Computed values

Formula; Symmetry; System; Theory; Remark; B0 [GPa]
orthorhombic Pd5Ni7 intermetallic; Cmmm; constrained to the Co5Ni7 lattice; PBEsol; -; 461
cubic UPd4Sn intermetallic; F-43m; -; PBEsol; doubtful; 162